Computed values

PBEsol run on TiIrGe in Pnma, r2SCAN structure, axes b < a < c finished: product ρλ of resistivity and mean free path (constant mean free path, along a) = 21.9 ×10⁻¹⁶ Ω m², product ρλ of resistivity and mean free path (constant mean free path, along b) = 19.8 ×10⁻¹⁶ Ω m², product ρλ of resistivity and mean free path (constant mean free path, along c) = 12.5 ×10⁻¹⁶ Ω m², product ρλ of resistivity and mean free path (constant mean free path, from the conductivity's mean over directions) = 17.0 ×10⁻¹⁶ Ω m²
r2SCAN with spin–orbit coupling run on La2Rh7 in #166, crystal structure from r2SCAN finished: product ρλ of resistivity and mean free path (constant mean free path, along a) = 12.0 ×10⁻¹⁶ Ω m², product ρλ of resistivity and mean free path (constant mean free path, along c) = 25.9 ×10⁻¹⁶ Ω m², product ρλ of resistivity and mean free path (constant mean free path, from the conductivity's mean over directions) = 14.6 ×10⁻¹⁶ Ω m²
RPBE run on Ni2NbAl in Fm-3m (remark: not checked against measurements; the lattice has imaginary phonons at 295 K in one or more functionals) finished: product ρλ of resistivity and mean free path (constant mean free path) = 13.0 ×10⁻¹⁶ Ω m²
TASK run on YAu2 in #139 (remark: not checked against measurements) finished: product ρλ of resistivity and mean free path (constant mean free path, along a) = 17.0 ×10⁻¹⁶ Ω m², product ρλ of resistivity and mean free path (constant mean free path, along c) = 13.0 ×10⁻¹⁶ Ω m², product ρλ of resistivity and mean free path (constant mean free path, averaged over directions) = 15.4 ×10⁻¹⁶ Ω m²
r2SCAN with spin–orbit coupling run on Ag2BiO3 in #52, structure optimized with r2SCAN, axes chosen so that c > b > a (remark: its Fermi surface is small, so slight doping could change this greatly) finished: product ρλ of resistivity and mean free path (constant mean free path, along a) = 356 ×10⁻¹⁶ Ω m², product ρλ of resistivity and mean free path (constant mean free path, along b) = 106 ×10⁻¹⁶ Ω m², product ρλ of resistivity and mean free path (constant mean free path, along c) = 397 ×10⁻¹⁶ Ω m², product ρλ of resistivity and mean free path (constant mean free path, from the conductivity's mean over directions) = 203 ×10⁻¹⁶ Ω m²
PBEsol run on tetragonal Al3Zr, crystal structure from r2SCAN finished: product ρλ of resistivity and mean free path (constant mean free path, along a) = 16.1 ×10⁻¹⁶ Ω m², product ρλ of resistivity and mean free path (constant mean free path, along c) = 30.8 ×10⁻¹⁶ Ω m², product ρλ of resistivity and mean free path (constant mean free path, from the conductivity's mean over directions) = 19.1 ×10⁻¹⁶ Ω m²
HSE06 run on Hf5ZnSb3 in #193, crystal structure from r2SCAN finished: product ρλ of resistivity and mean free path (constant mean free path, along a) = 27.7 ×10⁻¹⁶ Ω m², product ρλ of resistivity and mean free path (constant mean free path, along c) = 25.8 ×10⁻¹⁶ Ω m², product ρλ of resistivity and mean free path (constant mean free path, from the conductivity's mean over directions) = 27.0 ×10⁻¹⁶ Ω m²
r2SCAN run on CaAl2Si2 in P-3m1, r2SCAN structure finished: product ρλ of resistivity and mean free path (constant mean free path, along a) = 94.7 ×10⁻¹⁶ Ω m², product ρλ of resistivity and mean free path (constant mean free path, along c) = 208 ×10⁻¹⁶ Ω m², product ρλ of resistivity and mean free path (constant mean free path, from the conductivity's mean over directions) = 116 ×10⁻¹⁶ Ω m²
LAK run on V2GaC in #194, crystal structure from r2SCAN finished: product ρλ of resistivity and mean free path (constant mean free path, along a) = 9.75 ×10⁻¹⁶ Ω m², product ρλ of resistivity and mean free path (constant mean free path, along c) = 21.1 ×10⁻¹⁶ Ω m², product ρλ of resistivity and mean free path (constant mean free path, from the conductivity's mean over directions) = 11.9 ×10⁻¹⁶ Ω m²
LAK run on B2 ZrRu in Pm-3m, r2SCAN structure finished: product ρλ of resistivity and mean free path (constant mean free path) = 17.9 ×10⁻¹⁶ Ω m²
PBEsol run on Ti3AlN in Pm-3m, r2SCAN structure (remark: the lattice has imaginary phonons at 295 K in one or more functionals) finished: product ρλ of resistivity and mean free path (constant mean free path) = 21.7 ×10⁻¹⁶ Ω m²
r2SCAN with spin–orbit coupling run on hcp Ca (remark: not checked against measurements) finished: product ρλ of resistivity and mean free path (constant mean free path, along a) = 17.8 ×10⁻¹⁶ Ω m², product ρλ of resistivity and mean free path (constant mean free path, along c) = 14.2 ×10⁻¹⁶ Ω m², product ρλ of resistivity and mean free path (constant mean free path, averaged over directions) = 16.4 ×10⁻¹⁶ Ω m²
r2SCAN run on TiP-type HfP, crystal structure from r2SCAN finished: product ρλ of resistivity and mean free path (constant mean free path, along a) = 21.7 ×10⁻¹⁶ Ω m², product ρλ of resistivity and mean free path (constant mean free path, along c) = 37.6 ×10⁻¹⁶ Ω m², product ρλ of resistivity and mean free path (constant mean free path, from the conductivity's mean over directions) = 25.3 ×10⁻¹⁶ Ω m²
HSE06 run on Heusler MgNi2In (remark: not checked against measurements; this method has a lower state, which isn't used) finished: product ρλ of resistivity and mean free path (constant mean free path) = 7.60 ×10⁻¹⁶ Ω m²
LAK run on Ca3Ni7B2 in #166, crystal structure from r2SCAN finished: product ρλ of resistivity and mean free path (constant mean free path, along a) = 54.6 ×10⁻¹⁶ Ω m², product ρλ of resistivity and mean free path (constant mean free path, along c) = 26.2 ×10⁻¹⁶ Ω m², product ρλ of resistivity and mean free path (constant mean free path, from the conductivity's mean over directions) = 40.1 ×10⁻¹⁶ Ω m²
LAK run on Al2Y in Fd-3m (remark: not checked against measurements) finished: product ρλ of resistivity and mean free path (constant mean free path) = 18.1 ×10⁻¹⁶ Ω m²
HSE06 run on CsGa7 in #166, crystal structure from r2SCAN finished: product ρλ of resistivity and mean free path (constant mean free path, along a) = 36.9 ×10⁻¹⁶ Ω m², product ρλ of resistivity and mean free path (constant mean free path, along c) = 199 ×10⁻¹⁶ Ω m², product ρλ of resistivity and mean free path (constant mean free path, from the conductivity's mean over directions) = 50.7 ×10⁻¹⁶ Ω m²
HSE06 run on ZrNi2Al5 in #139, crystal structure from r2SCAN finished: product ρλ of resistivity and mean free path (constant mean free path, along a) = 13.5 ×10⁻¹⁶ Ω m², product ρλ of resistivity and mean free path (constant mean free path, along c) = 30.9 ×10⁻¹⁶ Ω m², product ρλ of resistivity and mean free path (constant mean free path, from the conductivity's mean over directions) = 16.6 ×10⁻¹⁶ Ω m²
PBEsol run on BaZn2 in #15, r2SCAN-relaxed structure, c < b < a (remark: in the main functional it relaxed into a higher symmetry) finished: product ρλ of resistivity and mean free path (constant mean free path, from the conductivity's mean over directions) = 20.2 ×10⁻¹⁶ Ω m²
LAK run on YRh2B2C in #139, crystal structure from r2SCAN finished: product ρλ of resistivity and mean free path (constant mean free path, along a) = 13.1 ×10⁻¹⁶ Ω m², product ρλ of resistivity and mean free path (constant mean free path, along c) = 15.9 ×10⁻¹⁶ Ω m², product ρλ of resistivity and mean free path (constant mean free path, from the conductivity's mean over directions) = 13.9 ×10⁻¹⁶ Ω m²
LAK run on filled Re3B-type V3PN (remark: not checked against measurements) finished: product ρλ of resistivity and mean free path (constant mean free path, along a) = 10.0 ×10⁻¹⁶ Ω m², product ρλ of resistivity and mean free path (constant mean free path, along b) = 18.2 ×10⁻¹⁶ Ω m², product ρλ of resistivity and mean free path (constant mean free path, along c) = 10.6 ×10⁻¹⁶ Ω m², product ρλ of resistivity and mean free path (constant mean free path, averaged over directions) = 12.0 ×10⁻¹⁶ Ω m²
RPBE run on HfNi2Si2 in I4/mmm (remark: not checked against measurements) finished: product ρλ of resistivity and mean free path (constant mean free path, along a) = 12.3 ×10⁻¹⁶ Ω m², product ρλ of resistivity and mean free path (constant mean free path, along c) = 7.39 ×10⁻¹⁶ Ω m², product ρλ of resistivity and mean free path (constant mean free path, averaged over directions) = 10.0 ×10⁻¹⁶ Ω m²
r2SCAN with spin–orbit coupling run on B2 LaMg in #221, crystal structure from r2SCAN finished: product ρλ of resistivity and mean free path (constant mean free path) = 16.1 ×10⁻¹⁶ Ω m²
RPBE run on rutile-type IrO2 (remark: not checked against measurements) finished: product ρλ of resistivity and mean free path (constant mean free path, along a) = 11.0 ×10⁻¹⁶ Ω m², product ρλ of resistivity and mean free path (constant mean free path, along c) = 16.2 ×10⁻¹⁶ Ω m², product ρλ of resistivity and mean free path (constant mean free path, averaged over directions) = 12.3 ×10⁻¹⁶ Ω m²
TASK run on L21 Pd2HfAl (remark: not checked against measurements; the lattice has imaginary phonons at 295 K in one or more functionals) finished: product ρλ of resistivity and mean free path (constant mean free path) = 10.9 ×10⁻¹⁶ Ω m²
HSE06 run on YCu4In in #216, crystal structure from r2SCAN (remark: its Fermi surface is small, so slight doping could change this greatly) finished: product ρλ of resistivity and mean free path (constant mean free path) = 641 ×10⁻¹⁶ Ω m²
r2SCAN with spin–orbit coupling run on YAuIn in P-62m, r2SCAN structure finished: product ρλ of resistivity and mean free path (constant mean free path, along a) = 81.0 ×10⁻¹⁶ Ω m², product ρλ of resistivity and mean free path (constant mean free path, along c) = 10.9 ×10⁻¹⁶ Ω m², product ρλ of resistivity and mean free path (constant mean free path, from the conductivity's mean over directions) = 25.7 ×10⁻¹⁶ Ω m²
r2SCAN run on V3Co in Pm-3n, r2SCAN structure finished: product ρλ of resistivity and mean free path (constant mean free path) = 13.9 ×10⁻¹⁶ Ω m²
r2SCAN with spin–orbit coupling run on MgPd2 in #62, at the r2SCAN equilibrium geometry, lattice constants ordered b < a < c finished: product ρλ of resistivity and mean free path (constant mean free path, along a) = 14.6 ×10⁻¹⁶ Ω m², product ρλ of resistivity and mean free path (constant mean free path, along b) = 30.2 ×10⁻¹⁶ Ω m², product ρλ of resistivity and mean free path (constant mean free path, along c) = 16.3 ×10⁻¹⁶ Ω m², product ρλ of resistivity and mean free path (constant mean free path, from the conductivity's mean over directions) = 18.4 ×10⁻¹⁶ Ω m²
r2SCAN run on LaIrSi-type BaPtAs, crystal structure from r2SCAN (remark: without dispersion, so weakly bound layers or chains may lie too far apart) finished: product ρλ of resistivity and mean free path (constant mean free path) = 69.4 ×10⁻¹⁶ Ω m²
r2SCAN run on C40 TaGe2, crystal structure from r2SCAN finished: product ρλ of resistivity and mean free path (constant mean free path, along a) = 16.2 ×10⁻¹⁶ Ω m², product ρλ of resistivity and mean free path (constant mean free path, along c) = 20.2 ×10⁻¹⁶ Ω m², product ρλ of resistivity and mean free path (constant mean free path, from the conductivity's mean over directions) = 17.3 ×10⁻¹⁶ Ω m²
r2SCAN run on Pd5CdSe in #123, crystal structure from r2SCAN finished: product ρλ of resistivity and mean free path (constant mean free path, along a) = 24.5 ×10⁻¹⁶ Ω m², product ρλ of resistivity and mean free path (constant mean free path, along c) = 24.1 ×10⁻¹⁶ Ω m², product ρλ of resistivity and mean free path (constant mean free path, from the conductivity's mean over directions) = 24.3 ×10⁻¹⁶ Ω m²